Computed values

H-covered (11-20) face of 4H-SiC, reaction SiH2(g) + H* → SiH3* (insertion in a surface bond) at a surface Si atom, 1.07 nm² surface cell by r²SCAN+rVV10 -> Si-Si distance at the transition state (a bond that the reaction forms) 2.40 Å, Si-H distance at the transition state (a bond that the reaction forms) 1.60 Å, Si-H distance at the transition state (a bond that the reaction breaks) 1.82 Å, lower bound on the transition state's imaginary frequency 312 cm-1
CH₃Br(ads) on Al₃Sc(111) with Al/Sc termination by rev-vdW-DF2 (remark: this method missed its lab check on binding energies) -> harmonic free energy of adsorption at 10 Pa (200 °C) 0.42 eV, harmonic free energy of adsorption at 10 Pa (300 °C) 0.64 eV, harmonic free energy of adsorption at 10 Pa (400 °C) 0.85 eV
gas-phase reaction BiH2Et → BiH3 + C2H4 by r²SCAN-D4//PBE0-D3(BJ) (remark: not checked against measurements) -> reaction enthalpy at 298 K 105.0 kJ/mol
gaseous Co(CO)2(NO), name: dicarbonyl(nitrosyl)cobalt by PBE0-D3(BJ)//ωB97X-D3(BJ) (remark: not a one-electron transition, so may not be a spectrum's first strong band) -> vertical ionization energy 8.01 eV
hydrogen-passivated Si(100)-2×1 surface with a single H on every dimer atom, Cl atom (in BCl2; bonded to B; one of 2 alike) of the adsorbed product of the step Si-H* + BCl3 → Si-BCl2* + HCl, adsorbed at an areal density of 0.85/nm² by r²SCAN ΔSCF on r²SCAN+rVV10 geometries (remark: not checked against measurements; the product may have lower forms) -> core-level Cl 2p3/2 binding-energy shift (relative to Cl bonded to B in gaseous BCl3) -2.17 eV, initial-state part of the Cl 2p3/2 shift (relative to Cl bonded to B in gaseous BCl3) -0.22 eV, final-state (screening) part of the Cl 2p3/2 shift (relative to Cl bonded to B in gaseous BCl3) -1.95 eV
bare Rh(111) surface, C atom (bonded to 3 H and Si; C-Si 1.89 Å) of intact adsorbed SiMe3(NHSiMe3), adsorbed at an areal density of 1.01/nm² by PBEsol ΔSCF on r²SCAN+rVV10 geometries (remark: not checked against measurements; at best metastable, as a reacted form is lower) -> core-level C 1s binding-energy shift (relative to C bonded to 3 H and Si in gaseous SiMe3(NHSiMe3), after adding the adsorbate-free surface's work function) -1.01 eV
O-site N in amorphous Ga-Zn mixed oxide ([Ga]:[Zn] = 1:2), O site, d(O–Zn) = 1.90, 1.92, 1.95, 2.04 Å in the pristine structure by DFT (r2SCAN) (remark: a learned potential made the glass; not checked against measurements, and a related check on crystals missed; one site in one model) -> transition level above valence band (+1/-1) 0.57 eV
HCl-dosed m-ZrO₂(-111), initially clean, at an uptake of 0.8 HCl nm⁻², 1.33 nm² surface cell by r²SCAN+rVV10 (remark: from a provisional projection) -> mean Cl-Zr ICOHP (added Cl bonded to 1 Zr) -3.35 eV, mean Cl-Zr bond order ICOBI (added Cl bonded to 1 Zr) 0.54
InGaZnO₄ in the amorphous state, O atom (bonded to 1 In, 1 Ga and 2 Zn; 3.20 Å from the defect) at an O vacancy holding two H (charge 0; as two H on metals; the missing O was bonded to 3 In and 1 Ga; nearest metals Ga at 1.7 Å, In at 2.1 Å, In at 2.3 Å, In at 2.6 Å and Zn at 3.4 Å) by DFT (r2SCAN) (remark: not checked against measurements; a learned potential made the glass; with the core hole its sign may differ) -> initial-state O 1s binding-energy shift (relative to its element's mean in the defect-free film) 0.19 eV, initial-state O 1s binding-energy shift (relative to the same atom without the defect) 0.16 eV
ZrO₂:Ti (Pca2₁, Ti on 9.38% of cation sites), cell relaxed to zero stress, single Zr₂₉Ti₃O₆₄ SQS, lowest-energy polarization inversion path found with no imposed uniformity, 32 f.u. by r²SCAN+rVV10 (remark: not checked against measurements) -> switching barrier 18.5 meV per formula unit
the reaction CCHC(CC)CHCHCC* → CCHCCHCHCC* + C2* on Ru(0001) by r²SCAN+rVV10//rev-vdW-DF2 (remark: the same calculation in rev-vdW-DF2 missed its lab check) -> activation barrier from the adsorbed reactant 1.43 eV
amorphous HfO2 with 6.7 OH per nm², reaction MoCl5 → MoCl4* + Cl* at a full inhibitor layer of bis(dimethylamino)dimethylsilane (bound by SiMe2(NMe2)2 + H* → SiC4H12N* + C2H7N; 1.7 per nm²), 1.19 nm² cell, gas at 10 Pa by transition-state theory on rev-vdW-DF2//r²SCAN+rVV10 (remark: not checked against measurements; a higher saddle may lie on the way; a surface atom is drawn up, over an unknown barrier; an unconfirmed saddle; one patch of a glass that a learned potential made; the product can fall back, so it assumes a further step that takes 1 s; with estimated vibrations) -> log10 of the net rate per site in s⁻¹, ignoring competing reactions (250 °C) -1.3, log10 of the net rate per site in s⁻¹, ignoring competing reactions (400 °C) -1.6, log10 of the net rate per site in s⁻¹, ignoring competing reactions (550 °C) -3.6
Si-doped monoclinic Hf₀.₅Zr₀.₅O₂ (P21/c) with 6.25% of cation sites substituted, in-plane lattice fixed to the polar phase's (111) plane at +2% biaxial strain, most stable orientation of this phase, one Hf₁₅Zr₁₅Si₂O₆₄ special quasirandom structure by r²SCAN+rVV10 -> mean Born effective charge of Si 4.16 e, mean Born effective charge of Hf 5.16 e, mean Born effective charge of Zr 5.26 e, mean Born effective charge of O -2.57 e
gas-phase dissociative electron capture by CHF₂OCH₃ producing the rearrangement ion [CH₃OCHF]⁻ and a free F atom, parent molecule: difluoromethyl methyl ether by CCSD(T)//ωB97X-D3(BJ) (remark: not checked against measurements) -> thermochemical threshold energy at 0 K 2.31 eV
gas-phase dissociation MoO2Cl(OiPr) → MoO2Cl + OiPr by ωB97M-V//ωB97X-D3(BJ) (remark: not checked against measurements) -> bond dissociation energy at 0 K 4.20 eV
dissociation of Al(CH₃CH(CH₂)CH₃)3F* into Al(CH₃CH(CH₂)CH₃)2F* and CH₃CH(CH₂)CH₃* on Al/Ir-terminated IrAl(110) by harmonic transition-state theory on r²SCAN+rVV10//rev-vdW-DF2 (remark: the same calculation in rev-vdW-DF2 missed its lab check on barriers; a bond is so stretched that an adsorbate may be little more than its pieces; the barrier may be far too high, as the path may not begin at the reactant's lowest pose; the path may not begin at the reactant's pose) -> log10 of the forward rate constant in s⁻¹ (200 °C) 4.9, log10 of the forward rate constant in s⁻¹ (300 °C) 6.4, log10 of the forward rate constant in s⁻¹ (400 °C) 7.4, log10 of the backward rate constant in s⁻¹ (300 °C, per site at unit coverages) -5.7
monoclinic (P21/c) HfO₂ with Gd on 3.12% of cation sites and F on 1.56% of anion sites, no applied stress, one SQS realization with cell contents Hf₃₁GdO₆₃F by r²SCAN+rVV10 -> mean Born effective charge of Gd 3.97 e, mean Born effective charge of Hf 5.13 e, mean Born effective charge of O -2.56 e, mean Born effective charge of F -1.53 e
pristine Mo(110), reaction Mo(PhEt)2 → Mo(PhEt)* + PhEt* (Mo(PhEt)2 = bis(ethylbenzene)molybdenum) at a full inhibitor layer of bis(dimethylamino)dimethylsilane (bound by SiMe2(NMe2)2 → SiC6H17N2* + ½ H2; 2.0 per nm²), 1.54 nm² supercell by r²SCAN+rVV10 (remark: not checked against measurements; a structure isn't fully relaxed; the inhibitors move aside, over an unknown barrier) -> reaction energy (from the separated reactants to the adsorbed products) -0.93 eV
rock salt Al0.83Sc0.17N with In on 16.7% of the cation sites, stress-free, one quasi-random Al32Sc8In8N48 cell by r²SCAN+rVV10 -> effective coordination number of N 5.6, mean bond length of N 2.100 Å
pristine Cu(111), bis(cyclopentadienyl)ruthenium adsorbed on a full inhibitor layer of acetic acid (bound by AcOH → C2H3O2* + ½ H2; 6.7 per nm²), supercell area 1.48 nm², p_gas = 10 Pa by transition-state theory on rev-vdW-DF2//r²SCAN+rVV10 (remark: not checked against measurements; with estimated vibrations) -> log10 of the equilibrium fractional coverage by the intact molecule, ignoring reactions (250 °C) -9.7
Si₃Ge (space group P-4m2) in which Al replaces 0.694% of the Si atoms (2.5×10²⁰ cm⁻³), ordered alloy, periodic array of neutral dopants, site beside 2 Si and 2 Ge, at the undoped r2SCAN lattice, site symmetry mm2, no spin-orbit coupling by LAK on r²SCAN geometries (remark: the same calculation in HSE06 missed its lab check; another form is close in energy, and other methods may prefer it) -> calculated change in the band gap (undoped host with as many holes in jellium) 0.005 eV, optical effective mass (undoped host with as many holes in jellium) 0.331 m_e, unscreened plasma energy (undoped host with as many holes in jellium) 1.02 eV
wurtzite AlN with B on 8.33% of the cation sites and Gd on 8.33% of the cation sites, stress-free, one quasi-random Al40B4Gd4N48 cell, single domain by hybrid DFT (HSE06) (remark: the same calculation in r2SCAN+rVV10 missed its lab check) -> piezoelectric constant d33 7.6 pm/V, piezoelectric constant d31 -3.0 pm/V, piezoelectric constant d15 -3.3 pm/V, piezoelectric constant d33,f of a clamped film (along c) 5.33 pm/V
tetragonal (P42/nmc) ZrO2 with Lu on 12.5% of the cation sites and Ta on 12.5% of the cation sites, stress-free, one quasi-random Zr24Lu4Ta4O64 cell by DFT (LDA) (remark: not checked against measurements) -> shortest edge of the pseudocubic cell 5.042 Å, middle edge of the pseudocubic cell 5.060 Å, longest edge of the pseudocubic cell 5.105 Å
gaseous BiH2(NCO) by PBE0-D3(BJ) -> Bi-H distance (centre to ligand) 1.788 Å, Bi-N distance (centre to ligand) 2.141 Å, intrinsic atomic orbital charge on the central Bi 0.69 e, Bader charge on the central Bi 1.18 e
adatom of aluminum on the Al-terminated (001) facet of the P21/m phase of AuAl, ideal bulk cut, most stable termination, unit cell with β = 92° by r²SCAN + transition-state theory with r²SCAN vibrations (remark: this method missed its lab check on pure metals' adatoms; its lowest form is Al on Au's site plus Au adatom; may include the magnetism of the slab's underside; this ideal face wouldn't be stable in equilibrium) -> log10 of the defect's own diffusion coefficient in cm²/s at 300 °C (across [010]) -7.4
fragmentation of adsorbed SiI₂OCH(CH₃)₂ into CH₃CH(CH₃)O and SiI₂ adspecies on Si-terminated TiSi₂(111), Strukturbericht C54 by RPBE//rev-vdW-DF2 (remark: not checked against measurements) -> reaction energy (each species adsorbed separately) 0.24 eV
intermediate in the aqueous cleavage of the Si-O bond of SiF2-O in the ring SiF2O(SiH2O)4 (a cluster model of SiO2) by HF, 3 further explicit waters, etchant at 1 mol/L, associative path; at this point: adduct by ωB97M-V/SMD//B3LYP-D4 -> Si-O Wiberg bond order (bond to the leaving group) 0.67, intrinsic atomic orbital charge on the central Si 1.99 e, intrinsic atomic orbital charge on the leaving O -1.01 e
amorphous oxide with a metal composition of In:Ga:Zn = 1:3:2, Zn atom (bonded to 4 O at 1.90 to 2.31 Å), pristine structure from quench run 3 by LAK on r²SCAN geometries (remark: such values missed their lab check; a learned potential made the glass) -> quadrupole coupling C_Q of ⁶⁷Zn 50.3 MHz
SiF₃ on Si-terminated TaSi₂(10-12) by optB88-vdW//rev-vdW-DF2 (remark: the same calculation in rev-vdW-DF2 missed its lab check) -> formation energy (against HF(g), SiH4(g) and H2(g)) -4.62 eV
antipolar orthorhombic (Pbca) Hf₀.₅Zr₀.₅O₂ doped with 6.25 cat.% Ge, no applied stress, one SQS realization with cell contents Hf₁₅Zr₁₅Ge₂O₆₄ by DFT (r2SCAN) (remark: not checked against measurements) -> energy relative to the polar Pca21 phase 16.6 meV per formula unit
amorphous In-Ga-Zn oxide (In:Ga:Zn = 2:1:1), O atom (bonded to 2 In, 1 Ga and 1 Zn; 2.51 Å from the defect) at an O vacancy (charge 0; the missing O was bonded to 2 Ga and 1 Zn; nearest metals Ga at 1.4 Å, Ga at 1.5 Å, Zn at 2.1 Å, Ga at 2.8 Å and Ga at 3.7 Å) by LAK on r²SCAN geometries (remark: such values missed their lab check; a learned potential made the glass) -> quadrupole coupling C_Q of ¹⁷O 3.79 MHz
gas-phase reaction MoO2Cl2 + H2 → MoO2HCl + HCl by PBE0-D3(BJ) -> magnitude of the transition state's imaginary frequency 275 cm-1, H-H distance in the transition state (breaking bond) 1.220 Å, Mo-Cl distance in the transition state (breaking bond) 2.722 Å, Cl-H distance in the transition state (forming bond) 1.396 Å, Mo-H distance in the transition state (forming bond) 1.787 Å